| Formula | Symmetry | Functional | Result |
|---|---|---|---|
| Zr<sub>3</sub>InN | Pmmm, No. 47 | DFT (r2SCAN) | N quadrupolar coupling constant C<sub>Q</sub> (absolute value) 1.26 MHz; highest N NQR frequency 1.04 MHz |
| VCrNi<sub>6</sub> | Amm2, No. 38 | DFT (r2SCAN) | Cr quadrupolar coupling constant C<sub>Q</sub> (absolute value) 1.80 MHz; highest Cr NQR frequency 1.02 MHz |
| Hf<sub>2</sub>MnAg | P4/mmm, No. 123 | DFT (r2SCAN) | Mn quadrupolar coupling constant C<sub>Q</sub> (absolute value) 12.6 MHz; highest Mn NQR frequency 3.77 MHz; principal component of the electric field gradient at the silver site -4.95 ×10²¹ V/m²; silver electric field gradient (EFG) asymmetry parameter 0.00 |
| CoGaWO<sub>6</sub> | P4<sub>2</sub>nm, No. 102 | r2SCAN+U | Ga quadrupolar coupling constant C<sub>Q</sub> (absolute value) 3.74 MHz; highest Ga NQR frequency 2.15 MHz; principal component of the electric field gradient at the tungsten site -10.3 ×10²¹ V/m²; tungsten electric field gradient (EFG) asymmetry parameter 0.79 |
| CaBiRhO<sub>6</sub> | P-31c, No. 163 | DFT (r2SCAN) | Bi quadrupolar coupling constant C<sub>Q</sub> (absolute value) 192 MHz; highest Bi NQR frequency 32.0 MHz; principal component of the electric field gradient at the oxygen site -8.28 ×10²¹ V/m²; oxygen electric field gradient (EFG) asymmetry parameter 0.77; O quadrupolar coupling constant C<sub>Q</sub> (absolute value) 5.12 MHz; highest O NQR frequency 1.41 MHz |
| Nd<sub>3</sub>MnGaS<sub>7</sub> | P6<sub>3</sub>, No. 173 | DFT (r2SCAN) | Ga quadrupolar coupling constant C<sub>Q</sub> (absolute value) 2.87 MHz; highest Ga NQR frequency 1.44 MHz |
| Sr2La4Sb3O2 | I4/mmm | r2SCAN+rVV10 | La quadrupolar coupling constant C<sub>Q</sub> (absolute value) 57.5 MHz; highest La NQR frequency 12.1 MHz; principal component of the electric field gradient at the oxygen site 0.32 ×10²¹ V/m²; oxygen electric field gradient (EFG) asymmetry parameter 0.00; O quadrupolar coupling constant C<sub>Q</sub> (absolute value) 0.198 MHz; highest O NQR frequency 0.059 MHz |
| CaRuRhB<sub>2</sub> | I-4m2, No. 119 | DFT (r2SCAN) | B quadrupolar coupling constant C<sub>Q</sub> (absolute value) 1.65 MHz; highest B NQR frequency 0.834 MHz |